We ran ωB97M-V//ωB97X-D3(BJ) on gaseous IrCl (name: iridium monochloride) (remark: a ground state's spin is unsure) and found that its Ir(6s) character of the attached electron's orbital at the anion's equilibrium geometry is 52 %, its Cl(3p) character of the attached electron's orbital at the anion's equilibrium geometry is 18 %, its Ir(5d) character of the attached electron's orbital at the anion's equilibrium geometry is 13 %, its fraction of the relaxed anion's excess-electron orbital outside the occupied free-atom shells is 14 % and its root-mean-square radius of the excess electron's orbital at the optimized anion geometry is 2.1 Å.
We ran PBEsol ΔSCF on r2SCAN+rVV10 geometries on a surface Mo atom (bonded to O and 10 Mo, and to N of the adsorbate; 1.1 Å below the adsorbate-free surface's top heavy atom; Mo-O 2.03 Å, Mo-Mo 2.64 to 3.18 Å, Mo-adsorbate N 2.00 Å) beside intact adsorbed NO on Mo(110), with half a layer of O in threefold hollows (2×1) (coverage 0.89 per nm²) (remark: a bond of the surface opens) and found that its binding energy E_b of the molybdenum 3d5/2 level with respect to the Fermi energy after calibration to one experimental line is 228.02 eV and its Mo 3d5/2 binding energy shift relative to the substrate peak is 0.12 eV.
When the ligand transfer F* + BCl3 → Cl* + BFCl2, which hands Cl to a top Hf atom (originally bonded to 5 F and 1 O) on amorphous HfO2 film surface carrying 6.7 fluorine atoms per nm² (lateral cell area of 1.19 nm²) is calculated with ωB97M-V//r2SCAN+rVV10 (remark: not checked against measurements; one patch of a glass that a learned potential made; the surface is metastable, as it has a lower form), the pre-reaction adsorption energy, negative for a bound state is -1.36 eV, the reaction energy from the separated reactants to the separated products is -0.39 eV, the reaction energy before product desorption, relative to the separated reactants is -0.78 eV and the reaction energy of the product desorption step is 0.39 eV.
When interstitial H in alpha-Ga2O3 (space group R-3c) is calculated with r2SCAN with HSE06 band edges + a hydrogenic model with r2SCAN's band mass (remark: the host's gap may be too narrow), the trap level E_t − E_v (+1/0) is 4.62 eV and the trap depth E_c − E_t (+1/0) is 0.02 eV.
When the gas-phase dissociative ionization e⁻ + Rh(thd)(CO) → Rh(thd)⁺ + CO + 2 e⁻ (thd: 2,2,6,6-tetramethyl-3,5-heptanedionato) is calculated with r2SCAN-D4//ωB97X-D3(BJ) (remark: not checked against measurements), the thermodynamic threshold (T = 0 K) is 9.23 eV.
When the reaction AlH3(N(CH3)3)* → AlH2(N(CH3)3)* + H* on Ir(111) is calculated with rev-vdW-DF2 (remark: it probably has a faster way to split), the Al-H bond length in the transition state (breaking bond) is 2.64 Å, the absolute value of the transition-state imaginary frequency, frozen slab is 363 cm^-1, the Bader charge on the adsorbate in the transition state (net) is 1.52 e and the ZPE correction to E_a,fwd is -0.05 eV.
We ran r2SCAN-D4//ωB97X-D3(BJ) on the gas-phase ion-pair formation e⁻ + tBuOH → tBu⁺ + OH⁻ + e⁻ (parent molecule: tert-butanol) (remark: not checked against measurements) and found that its thermodynamic threshold (T = 0 K) is 8.88 eV.
We ran DLPNO-CCSD(T)/CBS//B3LYP-D4 plus ωB97M-V/SMD solvation with no outer waters on the reaction [Zn(H2O)6]²⁺ + HS⁻ ⇌ [Zn(HS)(H2O)4]⁺ + 2 H2O in aqueous solution (ligand, in any protonation state: sulfide) (remark: the same calculation in ωB97M-V/SMD missed its lab check; the method's mean absolute error on like measurements is 9.5 log units) and found that its log K for binding at 25 °C is 15.2.
We ran optB88-vdW on rev-vdW-DF2 geometries on an ordered monolayer of the thiol C4H10S (R-SH → RS* + H*, R = butyl, H* on a surface anion) on bare rutile TiO2(110) (2-molecule cell, 5.23 molecules/nm²) (remark: this kind of calculation missed its lab check; sensitive to the slab's thickness; such changes were mostly too negative; not every molecule is bonded to the surface; protons moved, so the layer isn't quite the equation's product) and found that its WF shift vs. uncoated substrate (flat-band vacuum-level step) is -0.97 eV.
When Sn(NEtMe)4 adsorbed on bare Cu(111) (non-dissociative adsorption, θ = 0.67 nm⁻²) is calculated with rev-vdW-DF2 (remark: partly dissociated, with a bond stretched by over 18%; at best metastable, as a reacted form is lower in r2SCAN+rVV10), the shortest bond from adsorbate N to surface Cu is 2.02 Å.
When a free-standing (111) slab of polar orthorhombic (Pca21) Hf0.5Zr0.5O2 with 8 cation layers ([001] polar axis, Hf and Zr on alternating atomic planes, coverage per 45 Å² of 1 OH⁻ (positive face) and 1 H⁺ (negative face)) is calculated with r2SCAN+rVV10 (remark: not checked against measurements), the average Bader charge per cation in cation layer 7 from the P+ surface is 2.68 e and the average Bader charge per cation in cation layer 8 from the P+ surface is 2.65 e.
When an O atom (bonded to 2 In, 1 Ga and 1 Zn at 1.96 to 2.20 Å) in amorphous-phase InGaZnO4 (pristine, quenched model 7) is calculated with HSE06 on r2SCAN geometries (remark: such values missed their lab check; a learned potential made the glass), the ¹⁷O quadrupolar coupling constant C_Q is -3.35 MHz.
We ran PBEsol on HSE06 geometries on the model's 3 O atoms bonded to one Hf and one Si in the amorphous SiO2 on the channel's lower face in a stack of Hf0.5Zr0.5O2/SiO2 (IL)/Si(001) (remark: atoms' shifts narrowly missed their lab check; one small model of the interface; includes this model's interface dipole) and found that its average oxygen 1s binding-energy shift without final-state effects, measured from the mean line position inside the amorphous SiO2 on the channel's upper surface is -0.64 eV, its min. ΔE_B(O 1s) (initial state, relative to mean E_B inside amorphous SiO2 on the channel top surface) is -0.78 eV and its max ΔBE_initial(O 1s) vs. the interior average of a-SiO2 on the upper channel surface is -0.53 eV.
When an In atom (neighbours O at 2.06, 2.06, 2.07 and 2.07 Å; nearest metal Ga at 3.18 Å; 4.78 Å from the defect) at an O vacancy (charge +1; the missing O was bonded to 1 In, 1 Ga and 1 Zn; nearest metals Ga at 1.9 Å, Zn at 2.3 Å, In at 2.6 Å, Zn at 3.0 Å and In at 3.5 Å) in amorphous In-Ga-Zn oxide (In:Ga:Zn = 4:2:3) is calculated with HSE06 on r2SCAN geometries (remark: a learned potential made the glass; it may ionize in a larger cell; this form is never the stable one in HSE06), the s contribution to the local spin moment in the PAW sphere is 0.005 electrons, the p component of the local spin magnetization in the PAW sphere is 0.001 electrons and the d spin density integrated over the atom's PAW sphere is 0.000 electrons.
When the gas-phase ion-pair formation e⁻ + BCl3(SMe2) → BCl3⁻ + Me2S⁺ + e⁻ is calculated with CCSD(T)//ωB97X-D3(BJ) (remark: not checked against measurements), the thermodynamic threshold (T = 0 K) is 8.81 eV.
We ran HSE06 hybrid DFT on the complex formed by a N dopant on an O site and an O monovacancy in baddeleyite (ZrO2) (charge 0, spin 1/2, on the O site with 4 Zr at a mean 2.21 Å and the O site with 3 Zr at a mean 2.09 Å, about C1 symmetry, nucleus: O with 4 Zr at 2.17 to 2.29 Å, 6.12 Å from the atom with the most spin) and found that its ¹⁷O Fermi contact term is -8.90 MHz, its anisotropic part b of the ¹⁷O hyperfine interaction (A∥ = a_iso + 2b) is -0.97 MHz, its ¹⁷O C_Q is -0.90 MHz, its quadrupolar asymmetry parameter η_Q is 0.48, its ∫(ρ↑ − ρ↓) dV over the atom's Voronoi cell is 0.007 electrons and its atomic s spin population ρ_s (PAW sphere) is 0.001 electrons.
We ran HSE06 hybrid DFT on polar orthorhombic (Pca21) ZrO2 with N on 1.56% of the anion sites and F on 1.56% of the anion sites (fully relaxed Zr32O62NF supercell, single-domain, x_1 along the long axis and x_3 along P, with P referenced to fluorite) (remark: not checked against measurements) and found that its d33 is -1.3 pm/V, its d31 is -4.1 pm/V, its d32 is -2.5 pm/V, its d15 is -4.0 pm/V, its d24 is 6.9 pm/V and its effective thin-film piezoelectric constant d33,f, clamped in plane, along c is -3.17 pm/V.
When Y in place of Hf paired with a vacancy of O at the 180° domain wall on (100) in polar orthorhombic (Pca21) HfO2 (with the tetragonal pattern reversed and the polar layers in register, charge +1, defect at (0, 0, 0) and (0.25, -0.25, -0.25) of the non-polar parent's cell, 3-fold O site, one defect per 51 Å² of wall) is calculated with LDA on r2SCAN+rVV10 geometries (remark: not checked against measurements; the defect changes its form as the wall passes; a layer can be half reversed, so the wall's places are only nominal; the wall slides freely from some places; the wall is held partway through a step, so it depends on the defects' spacing; uncorrected for its images' field, which can attract the wall), the E_b to the domain wall (positive if attractive) is 0.901 eV.
When a Ga atom (with a share of the trapped electrons; neighbours O at 1.83, 1.93 and 1.94 Å; nearest metal Ga at 2.58 Å; 1.51 Å from the defect) at an O vacancy (charge 0; the missing O was bonded to 3 Ga; nearest metals Ga at 1.4 Å, Ga at 1.5 Å, Ga at 2.1 Å, Ga at 3.2 Å and Ga at 3.3 Å) in amorphous gallium zinc oxide with an atomic Ga:Zn ratio of 5:1 is calculated with HSE06 on r2SCAN geometries (remark: such values missed their lab check; a learned potential made the glass), the quadrupole interaction constant C_Q of the ⁷¹Ga nucleus is -23.0 MHz and the η_Q is 0.47.
We ran HSE06 on r2SCAN geometries on interstitial W (W_i) diffusion in AlTi2N (space group P6_3/mmc, #194) (remark: not checked against measurements; a lower, disordered structure isn't counted; a hybrid on so coarse a k-mesh is unreliable in a metal) and found that its migration energy in the (001) plane is 0.46 eV.
We ran DFT (PBEsol) on the band of the Ru-Mo stretch of Mo bonded to five F and three Ru (mixed with the skeletal bend at Mo bonded to five F and three Ru; motion of the slab's own bonds; one mode per cell) at the reacting site after the step MoF6 → MoF5* + F* on Ru(0001) (clean) (lateral cell size 1.0 nm²) (remark: not checked against measurements; the product may have lower forms) and found that its infrared intensity per cell for polarization perpendicular to the surface is 2.0 km/mol.
We ran rev-vdW-DF2 on gaseous Fe(C8H14NO)2 (C8H14NO has SMILES CC([O-])=CC(C)=NC(C)C) (from the crystal with space group Iba2, 4 formula units per primitive cell) and found that its total dipole moment is 2.62 D, its average Fe–O bond length is 1.911 Å and its average Fe–N bond length is 1.999 Å.
We ran binary-encounter-Bethe (BEB) theory on Hartree-Fock orbitals with an ωB97M-V threshold on gaseous CF2 (name: difluorocarbene) (remark: not checked against measurements) and found that its electron-impact TICS at 15 eV is 0.164 Å², its electron-impact TICS at 20 eV is 0.465 Å², its electron-impact TICS at 30 eV is 1.42 Å², its electron-impact TICS at 50 eV is 2.64 Å², its electron-impact TICS at 70 eV is 3.19 Å² and its electron-impact TICS at 100 eV is 3.46 Å².
When the gas-phase reaction ZnCl(NHEt) → ZnCl + NHEt is calculated with PBE0-D3(BJ) (remark: not checked against measurements), the DH_298 (bond dissociation enthalpy) is 294.4 kJ mol⁻¹ and the ΔrS(298 K, 1 bar) is 154 J/(mol K).